Computed values

formula  space group  system  method  remark  result
CoPdSi4  R-3m, no. 166  -  PBEsol  -  volume 14.0 Å³/atom
(001) AgCu3In surface  P-1, no. 2  slab thickness = 18.2 Å  HSE06  doubtful: it includes the strain energy of another functional's geometry  surface energy 0.97 J/m2
Ga4NAs3  Amm2, no. 38  V_N^{0}, 32-site supercell  PBEsol  -  density of states within about 0.4 eV of the Fermi level 0.211 states/eV per atom
Mg2Cd2ZnTe5  I-4m2, no. 119  V_Zn^{0}, 50-site supercell  r²SCAN  -  mean outward shift of the defect site's first shell of neighbours -0.008 Å; largest shift of a host atom 0.089 Å
In4GaAsSb4  Imm2, no. 44  V_Sb^{0} (site 2 of 4), 30-atom supercell, elemental reference states  PBEsol  -  formation energy 2.24 eV
(10-11) Rh3Sn4 surface  R-3m, no. 166  slab thickness = 7.0 Å  HSE06  -  computed band gap 0.00 eV
Cd3Ga2HfO8  Cm, no. 8  Hf_Cd^{0} (site 3 of 3), 28-atom supercell, elemental reference states  TM  doubtful: it includes the strain energy of another functional's geometry  formation energy -4.47 eV
Ti4CO  I4_1md, no. 109  -  PBEsol+DMFT  -  computed band gap 0.00 eV
Nb8CN4  P4/mmm, no. 123  Cl_C, substitution level 1/4  HSEsol  -  density of states within about 0.4 eV of the Fermi level 0.471 states/eV per atom
MgCu2SiSe4  Pmn21  W substituting for Si, 25% W  LDA  -  net spin moment of the cell 2 μB; largest spin moment on one atom 1.409 μB
La2IrAu3Ga4  P-4m2, no. 115  V_Ga^{0} (site 1 of 3), 30-atom supercell, elemental reference states  r²SCAN  -  formation energy 1.40 eV
Mg7ReP4N12  P1, no. 1  middle dopant–dopant configuration  TM  doubtful: it includes the strain energy of another functional's geometry  interaction energy of the pair (negative for attraction) -2.987 eV